Computed values

compound, space group, case, functional, electron work function [eV]
Cu5Sc6Mg, No. 65, "(010) face, 13.8 Å slab", hybrid DFT (HSE06), 3.6
Ga4YSr, No. 119, "(100) face, 4.2 Å slab", DFT-PBEsol, 3.4